When Pd on Ga's site in β-Ga2O3 (C2/m) (octahedral Ga site, charge +1, no free-carrier scattering, averaged over directions) is calculated with PBEsol (partly with r2SCAN force constants) + T-matrix and Boltzmann transport (remark: the same calculation in r2SCAN missed its lab check on dopants that give free carriers; the defect's scattering is probably a little low), the threshold defect concentration (10% decrease in lattice thermal conductivity κ_lat, 300 K) is 2e+20 cm^-3.
When a cobalt interstitial (Co_i) in 3C-SiC (F-43m) (charge state +1, 2 unpaired electrons, free-carrier scattering neglected) is calculated with HSE06 (partly with r2SCAN force constants) + T-matrix and Boltzmann transport (remark: the same calculation in r2SCAN missed its lab check on dopants that give free carriers; the defect's scattering is probably a little low; leaves out scattering by the defect's spin or reorientation; may not be converged in the phonon mesh; from a small supercell, whose images affect the defect strongly), the threshold defect concentration (10% decrease in lattice thermal conductivity κ_lat, 300 K) is 2.1e+18 cm^-3 and the threshold defect concentration (50% decrease in lattice thermal conductivity κ_lat, 300 K) is 5.1e+19 cm^-3.
We ran r2SCAN + T-matrix and Boltzmann transport on an iron-on-tin substitution (FeSn) in tetragonal rutile SnO2 (q = -1, S = 5/2, without phonon–carrier scattering, orientational average) (remark: this method missed its lab check on dopants that give free carriers; the defect's scattering is probably a little low; leaves out scattering by the defect's spin or reorientation) and found that its threshold defect concentration (10% decrease in lattice thermal conductivity κ_lat, 300 K) is 1.3e+20 cm^-3.
We ran r2SCAN + T-matrix and Boltzmann transport on a platinum interstitial (Pt_i) in beta-Si3N4 (uncharged defects, mean over crystal directions) (remark: this method missed its lab check; may not be converged in the phonon mesh; the change in the bonds probably reaches beyond the atoms calculated; this method makes the pure crystal's conductivity far too high; a defect's relative effect may be much too large) and found that its threshold defect concentration (10% decrease in lattice thermal conductivity κ_lat, 300 K) is 5.5e+18 cm^-3 and its threshold defect concentration (50% decrease in lattice thermal conductivity κ_lat, 300 K) is 1e+20 cm^-3.